Simulation summary

## palladium silicide (Fm3̄m, #225), +1% biaxial strain in the (001) plane
PBE results
remark: without LO-TO splitting
highest Γ-point phonon frequency: 307 cm^-1